DFT results

Task: estimate the DD-r2SCAN result for a magnesium-on-silicon substitution (MgSi) in low quartz (SiO2) (lowest-energy configuration for each charge state) (remark: the supercell may bias an open shell's anisotropy; not checked against measurements).
Answer: lowest eigenvalue of the elastic dipole tensor in charge state -1, with the Fermi level at the VBM (positive for lattice expansion) 0.8 eV, P2 (principal elastic dipole components ordered P1 ≤ P2 ≤ P3, positive = expansive), q = -1, EF = E_VBM 2.2 eV and largest elastic dipole eigenvalue at charge -1, Fermi energy at the valence-band maximum (positive if the lattice expands) 7.8 eV

Task: estimate the HSE06 result for Cr on Al's site in α-Al2O3 [R-3c] (in its lowest form at each charge) (remark: the supercell may bias an open shell's anisotropy; not checked against measurements).
Answer: lowest eigenvalue of the elastic dipole tensor in charge state 0 (positive for lattice expansion) 4.7 eV, middle principal value of the elastic dipole tensor Pij at q = 0 (positive = expands the crystal) 5.2 eV and maximum eigenvalue of the elastic dipole tensor Pij for q = 0 (positive = expansive) 5.2 eV